Q: What does DFT (r2SCAN) give for Ba5CaSi12 [R3m] (middle pair)?
A: The minimum Ca–Ca separation is 4.954 Å.